Relaxed structures from a DFT study of N on O's site next to a vacancy of Mg in MgO (Fm-3m)

They can include metastable forms, forms that only their symmetry keeps from distorting, and reference structures, such as a clean host or a free molecule. Many lattices were held, and may come from another functional. Learned potentials proposed many of the starting structures, and made any amorphous part.

A supercell with the defect (38 Mg, 1 N and 38 O atoms, charge +1, net moment 2 μB), relaxed in r2SCAN:
77
Lattice="-6.3057 4.2038 -6.3057 4.2038 6.3057 -6.3057 6.3057 -4.2038 -6.3057" pbc="T T T"
Mg 2.186 4.127 -14.713
O 4.238 4.32 -14.713
Mg 6.241 4.364 -14.713
O 2.105 6.277 -14.713
Mg 2.167 2.11 -12.665
O 8.337 2.094 -12.655
Mg 4.207 4.14 -12.663
Mg 0.016 4.176 -12.654
O 0.024 6.309 -12.666
Mg 0.02 0.005 -12.593
O -0.031 2.092 -12.609
O 2.106 4.198 -12.607
O 6.298 4.161 -12.645
Mg 2.115 6.277 -12.621
Mg 0.007 8.432 -12.631
Mg 6.234 2.089 -12.454
O 4.212 2.095 -12.423
O -2.093 6.299 -10.697
Mg -0.071 6.293 -10.667
Mg -2.097 4.258 -10.632
O -0.005 0.01 -10.532
Mg 2.088 0.027 -10.512
O 4.195 -0.022 -10.462
Mg 6.321 -0.028 -10.467
O 8.412 -0.006 -10.514
O -2.102 2.141 -10.48
Mg -0.003 2.094 -10.545
O 2.08 2.117 -10.481
O 6.33 2.105 -10.454
Mg 8.42 2.073 -10.499
O -0.006 4.218 -10.484
Mg 2.119 4.202 -10.534
O 4.217 4.236 -10.481
Mg 6.313 4.228 -10.49
O 2.032 6.298 -10.466
Mg -2.099 8.344 -10.457
O -0.008 8.365 -10.476
Mg 4.19 2.127 -10.446
O 4.126 -2.17 -8.408
Mg 6.3 -2.082 -8.408
Mg -0.01 0.007 -8.407
O 2.109 0.047 -8.407
Mg 4.207 0 -8.407
O 6.283 -0.01 -8.407
Mg -2.106 1.959 -8.407
O -0.036 2.084 -8.407
Mg 2.126 2.084 -8.407
O 4.213 2.13 -8.407
Mg 6.325 2.069 -8.407
Mg 0.15 4.018 -8.408
O 2.098 4.246 -8.408
Mg 4.244 4.22 -8.408
Mg -4.265 4.3 -8.408
O 6.37 4.278 -8.407
O -1.935 4.575 -8.408
N -1.22 5.684 -8.408
O -4.322 6.303 -8.407
Mg 2.272 6.305 -8.408
O 4.195 -0.022 -6.353
Mg 4.19 2.127 -6.369
Mg 4.18 -2.118 -6.317
O -0.004 0.01 -6.283
Mg 2.088 0.027 -6.303
O -2.102 2.141 -6.335
Mg -0.003 2.094 -6.269
O 2.08 2.118 -6.334
O -4.165 4.214 -6.315
O -0.006 4.218 -6.331
Mg 2.119 4.202 -6.281
O 4.217 4.236 -6.334
Mg -2.097 4.258 -6.183
Mg 0.02 0.004 -4.222
O 2.141 0.01 -4.194
Mg -2.126 2.086 -4.192
O -0.031 2.092 -4.206
Mg 2.167 2.11 -4.15
O 0.019 0.002 -2.102

A supercell with the defect (38 Mg, 1 N and 38 O atoms, charge +1, net moment 2 μB), relaxed in HSE06:
77
Lattice="-6.3057 4.2038 -6.3057 4.2038 6.3057 -6.3057 6.3057 -4.2038 -6.3057" pbc="T T T"
Mg 2.186 4.125 -14.713
O 4.237 4.321 -14.713
Mg 6.239 4.364 -14.713
O 2.104 6.274 -14.713
Mg 4.193 6.31 -14.713
Mg 2.169 2.109 -12.664
O 8.334 2.093 -12.655
Mg 4.207 4.137 -12.663
Mg 0.016 4.173 -12.655
O 0.026 6.309 -12.669
Mg 0.019 0.005 -12.592
O -0.033 2.09 -12.609
O 2.106 4.196 -12.607
O 6.297 4.16 -12.644
Mg 2.115 6.275 -12.621
Mg 0.007 8.433 -12.632
O 4.212 2.095 -12.416
Mg 6.233 2.089 -12.448
O -2.094 6.299 -10.705
Mg -0.073 6.293 -10.673
Mg -2.096 4.26 -10.641
O -0.006 0.01 -10.532
Mg 2.085 0.027 -10.512
O 4.194 -0.025 -10.459
Mg 6.322 -0.03 -10.466
O 8.412 -0.008 -10.514
O -2.102 2.144 -10.477
Mg -0.005 2.093 -10.546
O 2.077 2.117 -10.478
O 6.332 2.105 -10.451
Mg 8.42 2.071 -10.5
O -0.007 4.217 -10.484
Mg 2.119 4.202 -10.535
O 4.217 4.238 -10.48
Mg 6.313 4.229 -10.489
O 2.029 6.297 -10.465
Mg -2.099 8.341 -10.458
O -0.008 8.364 -10.477
Mg 4.189 2.129 -10.445
O 4.122 -2.174 -8.407
Mg 6.299 -2.082 -8.408
O 2.108 0.046 -8.407
Mg 4.206 -0.003 -8.408
O 6.282 -0.012 -8.408
Mg -2.108 1.951 -8.407
O -0.04 2.082 -8.407
Mg 2.127 2.081 -8.407
O 4.213 2.13 -8.408
Mg 6.325 2.066 -8.407
Mg 0.16 4.012 -8.407
O 2.099 4.245 -8.407
Mg 4.243 4.22 -8.408
Mg -4.275 4.3 -8.407
O 6.371 4.283 -8.407
O -1.913 4.622 -8.407
N -1.194 5.694 -8.407
O -4.323 6.302 -8.408
Mg 2.271 6.304 -8.407
O 4.194 -0.025 -6.356
Mg 4.189 2.129 -6.37
Mg 4.178 -2.12 -6.318
O -0.006 0.01 -6.282
Mg 2.085 0.027 -6.303
O -2.102 2.143 -6.338
Mg -0.005 2.094 -6.269
O 2.077 2.117 -6.337
O -4.163 4.215 -6.317
O -0.007 4.217 -6.331
Mg 2.119 4.202 -6.28
O 4.217 4.238 -6.336
Mg -2.096 4.26 -6.174
Mg 0.019 0.005 -4.223
O 2.142 0.011 -4.192
Mg -2.128 2.084 -4.191
O -0.033 2.09 -4.206
Mg 2.169 2.109 -4.151
O 0.016 0.002 -2.102

A supercell with the defect (38 Mg, 1 N and 38 O atoms, charge +1, net moment 2 μB), relaxed in PBEsol:
77
Lattice="-6.3057 4.2038 -6.3057 4.2038 6.3057 -6.3057 6.3057 -4.2038 -6.3057" pbc="T T T"
Mg 2.18 4.126 -14.713
O 4.234 4.314 -14.713
Mg 6.239 4.35 -14.713
O 2.104 6.273 -14.713
Mg 4.194 6.311 -14.713
Mg 2.162 2.108 -12.666
O 8.337 2.093 -12.655
Mg 4.205 4.141 -12.663
Mg 0.015 4.177 -12.65
O 0.023 6.308 -12.661
Mg 0.018 0.003 -12.595
O -0.031 2.09 -12.608
O 2.104 4.197 -12.607
O 6.298 4.162 -12.644
Mg 2.112 6.276 -12.619
Mg 0.006 8.428 -12.627
Mg 6.233 2.087 -12.474
O 4.21 2.095 -12.433
O -2.096 6.299 -10.687
Mg -2.096 4.258 -10.626
Mg -0.073 6.291 -10.647
O -0.006 0.008 -10.531
Mg 2.088 0.023 -10.513
O 4.196 -0.022 -10.464
Mg 6.32 -0.026 -10.471
O 8.41 -0.007 -10.514
O -2.101 2.142 -10.477
Mg -0.002 2.093 -10.543
O 2.082 2.114 -10.484
O 6.328 2.105 -10.46
Mg 8.417 2.073 -10.502
O -0.005 4.214 -10.484
Mg 2.12 4.199 -10.535
O 4.216 4.234 -10.485
Mg 6.311 4.224 -10.494
O 2.032 6.297 -10.466
Mg -2.101 8.345 -10.458
O -0.007 8.366 -10.477
Mg 4.193 2.125 -10.449
O 4.125 -2.17 -8.407
Mg 6.296 -2.084 -8.407
O 2.107 0.044 -8.407
Mg 4.205 -0.003 -8.407
O 6.283 -0.01 -8.407
Mg -2.106 1.958 -8.407
O -0.037 2.085 -8.407
Mg 2.125 2.083 -8.407
O 4.214 2.129 -8.407
Mg 6.324 2.069 -8.407
Mg 0.15 4.029 -8.407
O 2.103 4.241 -8.407
Mg 4.242 4.219 -8.407
Mg -4.267 4.297 -8.407
O 6.37 4.278 -8.407
O -1.913 4.637 -8.408
N -1.183 5.733 -8.407
O -4.322 6.301 -8.407
Mg 2.261 6.302 -8.407
O 4.196 -0.022 -6.351
Mg 4.193 2.125 -6.366
Mg 4.181 -2.118 -6.315
O -0.006 0.008 -6.284
Mg 2.088 0.023 -6.302
O -2.101 2.142 -6.338
Mg -0.002 2.093 -6.271
O 2.082 2.115 -6.331
O -4.164 4.211 -6.318
O -0.005 4.214 -6.331
Mg 2.119 4.199 -6.28
O 4.216 4.234 -6.33
Mg -2.096 4.258 -6.189
Mg 0.018 0.003 -4.22
O 2.141 0.007 -4.191
Mg -2.125 2.086 -4.194
O -0.031 2.09 -4.207
Mg 2.162 2.108 -4.149
O 0.015 0 -2.102

A supercell with the defect (38 Mg, 1 N and 38 O atoms, charge +1, net moment 2 μB), relaxed in RPBE:
77
Lattice="-6.3057 4.2038 -6.3057 4.2038 6.3057 -6.3057 6.3057 -4.2038 -6.3057" pbc="T T T"
Mg 2.179 4.126 -14.713
O 4.233 4.3 -14.713
Mg 6.239 4.341 -14.713
O 2.104 6.273 -14.713
Mg 4.194 6.306 -14.713
Mg 2.16 2.109 -12.666
O 8.335 2.094 -12.657
Mg 4.202 4.143 -12.663
O 0.022 6.31 -12.659
Mg 0.017 0.003 -12.597
O -0.03 2.09 -12.608
Mg 0.014 4.18 -12.648
O 2.103 4.199 -12.606
O 6.299 4.161 -12.645
Mg 2.111 6.279 -12.617
Mg 0.005 8.427 -12.624
Mg 6.234 2.088 -12.481
O 4.208 2.097 -12.441
O -2.098 6.301 -10.68
Mg -2.095 4.258 -10.619
Mg -0.072 6.292 -10.639
O -0.006 0.005 -10.531
Mg 2.089 0.02 -10.513
O 4.197 -0.021 -10.466
Mg 6.32 -0.024 -10.473
O 8.408 -0.005 -10.515
O -2.1 2.144 -10.477
Mg -0.001 2.092 -10.542
O 2.082 2.114 -10.486
Mg 4.193 2.123 -10.451
O 6.327 2.106 -10.462
Mg 8.416 2.075 -10.503
O -0.004 4.215 -10.483
Mg 2.119 4.2 -10.535
O 4.216 4.234 -10.486
Mg 6.311 4.223 -10.496
O 2.029 6.298 -10.464
Mg -2.103 8.346 -10.458
O -0.007 8.364 -10.475
O 4.123 -2.171 -8.407
Mg 6.297 -2.085 -8.407
O 2.107 0.042 -8.407
Mg 4.205 -0.004 -8.407
O 6.284 -0.01 -8.407
Mg -2.104 1.963 -8.407
O -0.036 2.085 -8.407
Mg 2.125 2.084 -8.407
O 4.214 2.129 -8.407
Mg 6.324 2.072 -8.407
Mg 0.149 4.03 -8.407
O 2.103 4.242 -8.407
Mg 4.243 4.219 -8.407
Mg -4.26 4.297 -8.407
O 6.371 4.279 -8.407
O -1.914 4.63 -8.408
N -1.178 5.742 -8.407
O -4.313 6.302 -8.407
Mg 2.255 6.302 -8.407
Mg 4.193 2.124 -6.364
Mg 4.182 -2.116 -6.314
O -0.006 0.005 -6.284
Mg 2.089 0.02 -6.302
O 4.197 -0.021 -6.349
O -2.1 2.143 -6.338
Mg -0.001 2.092 -6.273
O 2.082 2.114 -6.329
O -4.164 4.21 -6.318
O -0.004 4.215 -6.332
Mg 2.119 4.2 -6.28
O 4.216 4.234 -6.328
Mg -2.095 4.258 -6.196
Mg 0.017 0.003 -4.218
O 2.142 0.006 -4.191
Mg -2.124 2.088 -4.195
O -0.03 2.09 -4.207
Mg 2.16 2.109 -4.149
O 0.016 0 -2.102
